First-principles data

With PBE0-D3(BJ)//ωB97X-D3(BJ), we obtain for gaseous AlClBr2 (name: dibromochloroaluminium) a vertical ionization energy of 10.65 eV and an adiabatic ionization energy of 10.36 eV.
Calculations on an ordered monolayer of the sulfonic acid C8H18O3S (R-SO3H → RSO3* + ½ H2, R = octyl) on bare Co(0001) (3.81 molecules per nm², 1 per cell) with BEEF-vdW on rev-vdW-DF2 geometries (remark: this kind of calculation missed its lab check; such changes were mostly too negative) yield a change in work function on coating of -0.37 eV.
With r2SCAN with HSE06 band edges, we obtain for the point defect Ni$_{Ga}$ in zinc blende gallium monoarsenide (space group F$\bar{4}$3m) (in the growth that favours it most, with chemical potentials relative to the elements of -0.36 eV for Ni and -0.67 eV for Ga) (remark: not checked against measurements) a formation energy with Fermi level at valence band top (charge 0) of 1.42 eV, a formation energy with Fermi level at valence band top (charge -1) of 1.87 eV, a formation energy with Fermi level at valence band top (charge -2) of 3.08 eV and a formation energy with Fermi level in mid gap of 1.19 eV.
Calculations on a Pca2_1 ZrO$_{2}$ (101) slab in vacuum (8 cation layers) (polar axis c, with 2 × (O replaced by 2 F) on each face per 37 Å² cell) with r2SCAN+rVV10 (remark: not checked against measurements; it may have no barrier to the lower form; only metastable) yield a vacuum level at the polarization's positive face minus that at its negative face of -2.46 eV and a change in ionisation energy from the bare film (from the bulk band edge, mean of both faces) of 2.23 eV.
Calculations on the etch step (*Si)GeH2Cl + HCl(g) → *SiH + GeH2Cl2(g) (HCl breaking the last Ge-Si back bond) on (111)-oriented silicon in which every top surface atom carries one H atom (1.15 nm² cell) with r2SCAN+rVV10 yield a zero-point correction to the activation barrier (from the adsorbed state) of -0.06 eV, a zero-point correction to the transition-state energy (relative to the separated reactants) of -0.02 eV, a zero-point correction to the adsorption energy before reaction of 0.04 eV and a zero-point correction to the reaction energy (from the separated reactants to the separated products) of 0.05 eV.
With transition-state theory on PBE0-D3(BJ), we obtain for the gas-phase reaction SiH(NMe2)3 + HF → SiF(NMe2)3 + H2 (remark: not checked against measurements; the barrier from the reactants' complex may be much higher) a log10 of the rate per molecule in s⁻¹ under 100 Pa of the co-reactant (200 °C) of -9.0, a log10 of the rate per molecule in s⁻¹ under 100 Pa of the co-reactant (300 °C) of -7.0 and a log10 of the rate per molecule in s⁻¹ under 100 Pa of the co-reactant (400 °C) of -5.5.
Calculations on monatomic oxygen adsorbed on the (0001) facet of Ru after adsorption of ethyl-Cp groups to an areal density of 1.9 nm⁻² (1.59 nm² cell) with optB88-vdW//rev-vdW-DF2 (remark: the same calculation in rev-vdW-DF2 missed its lab check on clean surfaces) yield a formation energy (against H2O(g) and H2(g)) of -0.61 eV.
Calculations on the reaction AlClBr(g) + e⁻ → AlBr(g) + Cl⁻(g) with PBE0-D3(BJ)//ωB97X-D3(BJ) (remark: not checked against measurements) yield a thermochemical threshold energy at 0 K of -0.39 eV.
With r²SCAN, we obtain for the point defect B$_{i}$ in Rh (elemental rhodium) (space group Fm$\bar{3}$m) (most stable site, B next to 6 Rh) (remark: rough, from a coarse k-mesh) a relaxation volume of 9.0 Å³.
Calculations on cubic rocksalt (B1) GaN with calcium and titanium substituting 25% and 25% of the cations, respectively (stress-free, one quasi-random Ga24Ca12Ti12N48 cell) with GGA-PBEsol (remark: not checked against measurements) yield a lattice constant a of 4.445 Å.
With r²SCAN, we obtain for an In atom (bonded to 6 O; 3.92 Å from the defect) at an O vacancy (charge 0; the missing O was bonded to 1 In and 3 Zn; nearest metals Zn at 1.6 Å, In at 1.7 Å, Zn at 1.8 Å, Zn at 2.8 Å and Zn at 3.3 Å) in amorphous InGaZnO4 (remark: not checked against measurements; a learned potential made the glass; includes a lasting rearrangement of the glass; with the core hole its sign may differ) an initial-state In 1s binding-energy shift (relative to its element's mean in the defect-free film) of -0.23 eV and an initial-state In 1s binding-energy shift (relative to the same atom without the defect) of 0.00 eV.
Calculations on O on N's site next to a vacancy of Si in Si2N2O (space group Cmc21) (charge -2, spin 1/2, about C1 symmetry, nucleus: N with 2 Si at 1.64 Å, 2.73 Å from the atom with the most spin) with PBEsol on HSE06 geometries yield an isotropic ¹⁴N hyperfine coupling a of 36.3 MHz, an axial ¹⁴N hyperfine coupling b (A∥ = a + 2b) of 10.9 MHz, a quadrupole coupling eQVzz/h of ¹⁴N of -1.58 MHz and a net spin on the atom (in its Voronoi cell) of 0.237 electrons.
With LAK on r2SCAN geometries, we obtain for an O atom (neighbours Ga at 1.86 Å (which has 4 O), In at 2.13 Å (6 O), In at 2.18 Å (5 O); 3.17 Å from the defect) at an O vacancy (charge +1; the missing O was bonded to 1 In, 2 Ga and 1 Zn; nearest metals Ga at 1.8 Å, Ga at 2.3 Å, In at 2.3 Å, Zn at 2.8 Å and Ga at 3.4 Å) in amorphous mixed oxide of indium, gallium and zinc in the atomic proportions 2:3:1 (remark: not checked against measurements; a learned potential made the glass; this form is never the stable one in HSE06) an isotropic ¹⁷O hyperfine coupling of -27.5 MHz, a principal ¹⁷O hyperfine value (smallest in size) of -17.8 MHz, a principal ¹⁷O hyperfine value (middle in size) of -18.1 MHz and a principal ¹⁷O hyperfine value (largest in size) of -46.6 MHz.
With PBEsol ΔSCF on r2SCAN+rVV10 geometries, we obtain for a Hf atom (in Cl2HHfO2; bonded to 2 O and 2 Cl, and to 2 O of the surface) of the adsorbed product of the step O-HfCl3* + H2O2 → O-HfCl2(OOH)* + HCl (earlier: HfCl4 binds at O-H and loses Cl as HCl) on silanol-terminated SiO$_{2}$ (α-cristobalite, (101) face) with 4.9 single ≡Si–OH sites per nm² (coverage 0.61 per nm²) (remark: its lab check passed, but had no case like this; its calibration, in a metal, may not carry over; the product may have lower forms; less sure for a transition metal in a compound) a core-level Hf 4f7/2 binding energy (from the vacuum level of the adsorbate-free surface, calibrated to one measured line) of 22.79 eV.
With ωB97M-V//ωB97X-D3(BJ), we obtain for gaseous Si(NiPr2) (name: (diisopropylamido)silicon) a ground-state spin multiplicity of 2.
With HSE06 ΔSCF on r2SCAN geometries, we obtain for an In atom (with a share of the trapped electrons; neighbours O at 2.17, 2.19, 2.20 and 2.42 Å; nearest metal Ga at 3.16 Å; 1.92 Å from the defect) at an O vacancy (charge 0; the missing O was bonded to 1 In, 1 Ga and 1 Zn; nearest metals In at 1.9 Å, Zn at 2.0 Å, Ga at 2.0 Å, Zn at 3.2 Å and Zn at 3.3 Å) in amorphous mixed oxide of indium, gallium and zinc in the atomic proportions 1:1:4 (remark: not checked against measurements; a learned potential made the glass; it may ionize in a larger cell) a core-level In 3d binding-energy shift (relative to its element's mean in the defect-free film) of -0.99 eV.